Calculated properties

BaSrCl4 [P4/mmm, #123]; hybrid DFT (HSE06); single-crystal elastic constant C33 61.84 GPa; single-crystal elastic constant C44 8.91 GPa; Poisson's ratio (Voigt–Reuss–Hill average) 0.326; isotropic aggregate VP 3.901 km s⁻¹; vt (polycrystal) 1.982 km s⁻¹; Debye temperature (elastic) 210.9 K
Al2InAs3 [Cmc21], +1.5% uniaxial strain along [001]; MACE-MPA-0 (machine-learned potential); strain energy per atom 2.009 meV/atom; uniaxial stress (tension positive) 1.693 GPa